| formula | space group | system | functional | result | measured |
|---|---|---|---|---|---|
| Pd2CoNiSi4 | P4mm, no. 99 | (1,1) superlattice | GGA-PBEsol | density ρ 7.293 g/cm^3; average distance from each atom to its closest neighbor 2.363 Å; cell length a 3.223 Å; c 9.709 Å; average distance between Ni and its 10 nearest neighbours 2.562 Å; average distance between Co and its 10 nearest neighbours 2.561 Å | - |
| Hf3Zr3C2N2 | R3, no. 146 | (1,1) superlattice | GGA-PBEsol | density ρ 10.02 g/cm^3; average distance from each atom to its closest neighbor 2.252 Å; cell length a 5.611 Å; average distance between Zr and its 4 nearest neighbours 2.290 Å; average distance between Hf and its 4 nearest neighbours 2.259 Å | - |
| V2CP MAX phase | - | - | r²SCAN | density ρ 5.449 g/cm^3; average distance from each atom to its closest neighbor 2.155 Å; cell length a 3.069 Å; c 10.82 Å; average distance between P and its 6 nearest neighbours 2.414 Å | density = 5.38 g/cm³, a = 3.08, c = 10.9 Å |
| Hf2Zn | I4/mmm, no. 139 | - | r²SCAN | density ρ 11.98 g/cm^3; average distance from each atom to its closest neighbor 2.894 Å; cell length a 3.231 Å; c 11.21 Å; average distance between Hf and its 4 nearest neighbours 2.894 Å | a = 3.25, c = 11.21 Å (MoSi2 type) |
| NbMoSe2S2 | P-6m2, no. 187 | (2,2) superlattice | PBE+D3(BJ) | density ρ 5.959 g/cm^3; average distance from each atom to its closest neighbor 2.496 Å; cell length a 3.290 Å; c 12.21 Å; average distance between S and its 3 nearest neighbours 2.463 Å; average distance between Se and its 3 nearest neighbours 2.528 Å | - |
| HfCd2 | Fd-3m, no. 227 | - | GGA-PBEsol | density ρ 11.06 g/cm^3; average distance from each atom to its closest neighbor 2.936 Å; cell length a 7.853 Å; average distance between Cd and its 6 nearest neighbours 2.776 Å | - |
| HfZrS4 | P-3m1, no. 164 | (1,1) superlattice | PBE+D3(BJ) | density ρ 5.088 g/cm^3; average distance from each atom to its closest neighbor 2.546 Å; cell length a 3.616 Å; c 11.47 Å; average distance between Zr and its 6 nearest neighbours 2.553 Å; average distance between Hf and its 6 nearest neighbours 2.540 Å | - |
| Ti6AlInC2 | Pmma, no. 51 | (2,2) superlattice | GGA-PBEsol | density ρ 5.187 g/cm^3; average distance from each atom to its closest neighbor 2.249 Å; cell length a 5.894 Å; lattice parameter b 4.170 Å; c 11.80 Å; average distance between Al and its 12 nearest neighbours 2.925 Å | - |
| LuZr | P-6m2, no. 187 | (1,1) superlattice | GGA-PBE | density ρ 8.550 g/cm^3; average distance from each atom to its closest neighbor 3.276 Å; cell length a 3.363 Å; c 5.277 Å; average distance between Lu and its 12 nearest neighbours 3.320 Å; average distance between Zr and its 12 nearest neighbours 3.320 Å | - |
| Cu2TlInSe2S2 | P-4, no. 81 | (2,2) superlattice | GGA-PBE | density ρ 5.733 g/cm^3; average distance from each atom to its closest neighbor 2.425 Å; cell length a 5.766 Å; c 11.64 Å; average distance between Se and its 4 nearest neighbours 2.571 Å; average distance between S and its 4 nearest neighbours 2.458 Å | - |
| TaNbN2 | Pmm2, no. 25 | (4,4) superlattice | GGA-PBE | density ρ 11.45 g/cm^3; average distance from each atom to its closest neighbor 2.226 Å; cell length a 2.913 Å; lattice parameter b 2.914 Å; c 20.63 Å; average distance between Nb and its 6 nearest neighbours 2.242 Å | - |
| Cs2SnGeBr6 | P4/mmm, no. 123 | (1,1) superlattice | r²SCAN | density ρ 4.222 g/cm^3; average distance from each atom to its closest neighbor 3.039 Å; cell length a 5.687 Å; c 11.39 Å; average distance between Sn and its 6 nearest neighbours 2.877 Å; average distance between Ge and its 6 nearest neighbours 2.813 Å | - |
| EuCd2SbAs | P3m1, no. 156 | (1,1) superlattice | GGA-PBE | density ρ 6.829 g/cm^3; average distance from each atom to its closest neighbor 2.903 Å; cell length a 4.650 Å; c 7.446 Å; average distance between As and its 7 nearest neighbours 2.965 Å; average distance between Sb and its 7 nearest neighbours 3.078 Å | - |
| Na2BiSbS3Te | Cm, no. 8 | (2,2) superlattice | GGA-PBE | density ρ 4.743 g/cm^3; average distance from each atom to its closest neighbor 2.806 Å; cell length a 14.26 Å; lattice parameter b 4.132 Å; c 14.45 Å; lattice angle β of the conventional cell 98.83 deg | - |
| SrGa2 | I41/amd, no. 141 | - | r²SCAN | density ρ 5.006 g/cm^3; average distance from each atom to its closest neighbor 2.824 Å; cell length a 4.435 Å; c 15.31 Å; average distance between Ga and its 3 nearest neighbours 2.557 Å | - |
| Sn2Pb2SSe3 | Pm | 2 + 2 superlattice | rev-vdW-DF2 | density ρ 6.848 g/cm^3; average distance from each atom to its closest neighbor 2.838 Å; cell length a 4.378 Å; lattice parameter b 4.253 Å; c 12.07 Å; lattice angle β of the conventional cell 96.55 deg | - |
| Li2SrTaNbO7 | P4/mmm, no. 123 | (2,2) superlattice | GGA-PBEsol | density ρ 5.745 g/cm^3; average distance from each atom to its closest neighbor 2.029 Å; cell length a 3.947 Å; c 18.08 Å; average distance between Nb and its 6 nearest neighbours 1.980 Å; average distance between Ta and its 6 nearest neighbours 1.984 Å | - |
| HfTiO4 | Pmma, no. 51 | (2,2) superlattice | GGA-PBEsol | density ρ 6.369 g/cm^3; average distance from each atom to its closest neighbor 1.977 Å; cell length a 3.888 Å; lattice parameter b 3.873 Å; c 10.05 Å; average distance between Ti and its 6 nearest neighbours 1.968 Å | HfTiO4 (Pbcn): density = 7.21 g/cm³ |
| In2GaAlAs2P2 | Pmm2, no. 25 | (2,2) superlattice | LDA | density ρ 4.763 g/cm^3; average distance from each atom to its closest neighbor 2.438 Å; cell length a 4.043 Å; lattice parameter b 8.091 Å; c 11.47 Å; average distance between As and its 4 nearest neighbours 2.509 Å | - |
| Na2Ag2TeSe | P4mm | 1 + 1 superlattice | GGA-PBEsol | density ρ 5.635 g/cm^3; average distance from each atom to its closest neighbor 2.883 Å; cell length a 4.346 Å; c 7.306 Å; average distance between Se and its 9 nearest neighbours 2.955 Å; average distance between Te and its 9 nearest neighbours 3.024 Å | - |
| LaScTaNbO8 | P1, no. 1 | (2,2) superlattice | GGA-PBEsol | density ρ 6.625 g/cm^3; average distance from each atom to its closest neighbor 1.955 Å; cell length a 6.567 Å; lattice parameter b 6.567 Å; c 7.350 Å; average distance between Nb and its 4 nearest neighbours 1.876 Å | - |
| KNaTaNbO6 | R3, no. 146 | (2,2) superlattice | GGA-PBE | density ρ 5.552 g/cm^3; average distance from each atom to its closest neighbor 2.082 Å; cell length a 5.669 Å; c 27.85 Å; average distance between Na and its 6 nearest neighbours 2.690 Å; average distance between K and its 6 nearest neighbours 2.795 Å | - |
| AlGaP2 | P-4m2, no. 115 | (4,4) superlattice | GGA-PBE | density ρ 3.152 g/cm^3; average distance from each atom to its closest neighbor 2.384 Å; cell length a 3.898 Å; c 22.00 Å; average distance between Ga and its 4 nearest neighbours 2.387 Å; average distance between Al and its 4 nearest neighbours 2.384 Å | - |
| TiSiS4 | Cmmm, no. 65 | - | GGA-PBEsol | density ρ 3.177 g/cm^3; average distance from each atom to its closest neighbor 2.294 Å; cell length a 7.935 Å; lattice parameter b 8.064 Å; c 3.336 Å; average distance between Si and its 6 nearest neighbours 2.287 Å | - |